Simulation summary

With mBEEF, we obtain for MgGaAlSe2TeS (P1) (P1 order with 67% unlike pairs) (remark: doubtful: it includes the strain energy of another functional's geometry) an energy relative to the P1 order with 100% unlike pairs of 2.077 meV/atom.
Calculations on CdHgV2O6 (P1) (P1 order with 50% unlike pairs) with r2SCAN meta-GGA (remark: doubtful: it includes the strain energy of another functional's geometry) yield an energy relative to the P1 order with 100% unlike pairs of 25.13 meV/atom.
With vdW-DF-cx, we obtain for ZnInGaSe3Te (P1) (P1 order with 67% unlike pairs) (remark: doubtful: it includes the strain energy of another functional's geometry) an energy relative to the P1 order with 100% unlike pairs of 7.009 meV/atom.